Computed values

NiAl2TiO6 (R3), (10-14) surface
functional: r2SCAN+U
E$_{surf}$: 1.48 J/m2

InPO$_{4}$ (No. 62)
functional: a search for surface states (r2SCAN)
remark: may differ on a face or cut of like energy
calculated band gap of the surface at the semilocal level: 3.54 eV

TlBi15O8F32 (P1), (001) surface
functional: r2SCAN+rVV10
E$_{surf}$: 0.56 J/m2

K2S2O7 (C2/c)
functional: r2SCAN
net spin moment: 0.00 μB/atom

(001) ZrGa surface (No. 141), slab: large
functional: r2SCAN
energy of hydrogen adsorption with the regularized-restored SCAN (r²SCAN) functional: -0.51 eV
energy of nitrogen adsorption with the regularized-restored SCAN (r²SCAN) functional: -1.16 eV
hydrogen adsorption energy minus nitrogen adsorption energy with the r2SCAN meta-GGA functional: 0.65 eV

WAs$_{2}$O$_{7}$ (No. 14)
functional: r2SCAN
density: 5.18 g/cm³
energy above the convex hull of competing phases: 69 meV per atom
atomisation energy per atom: 4.96 eV atom⁻¹

LuTiNb$_{26}$V$_{26}$C$_{54}$ (No. 164)
functional: PBEsol
density: 7.12 g/cm³
energy above the convex hull of competing phases: 88 meV per atom
density of states at the Fermi level: 0.46 per eV per atom

(001) LiSi$_{8}$As$_{3}$ surface (No. 11)
functional: r2SCAN
remark: on (001), O next to Li, H to As and Li
ΔE‡_diss(H$_{2}$O*, r²SCAN): 0.56 eV
r2SCAN transition-state energy for H$_{2}$O dissociation: -0.51 eV

TlBr (No. 63)
functional: r2SCAN+rVV10
shear modulus G: 8 GPa
elastic modulus (E): 22 GPa
experiment: TlBr (Pm-3m): shear modulus = 8.8 GPa, Young's modulus = 24 GPa

CsGaTe$_{2}$ (No. 15)
functional: HSE06
calculated E$_{gap}$: 2.22 eV

Co$_{2}$Ni$_{2}$BeSi$_{3}$ (No. 224)
functional: r2SCAN
formation energy per atom: -0.37 eV atom⁻¹

PtGe$_{2}$ (No. 225)
functional: r2SCAN, with the LDA for the positron
lifetime of delocalized positrons in the perfect lattice: 190 ps